Simulation summary

PET-OMat-S (machine-learned potential) run on bcc Mo, vanadium on a lattice site, site fraction 1/32 finished: substitution energy = -0.46 eV
PBEsol run on ordered SrCaSn₀.₅Ge₀.₅ [Pmn2₁] finished: mean electron mass = 0.21 electron masses